Calculated properties

At the GGA-PBEsol level, a Mg_Hf center in m-HfO2 (charge -2) shows a 7th shortest Mg–O interatomic distance of 2.44 Å and a Mg–O stretching force constant for the 7th nearest O atom of -1.5 eV/Å².
According to GGA-PBEsol, a Mg_Ga center in corundum-type Ga2O3 (charge -1) has a distance between Mg and its 3 nearest O neighbours of 2.00 Å, a Mg–O stretching force constant for the 3 nearest O neighbors of 4.7 eV/Å², a Mg–O distance (4th to 6th nearest O atoms) of 2.12 Å and a Mg–O stretching force constant for the 4th to 6th nearest O atoms of 1.4 eV/Å².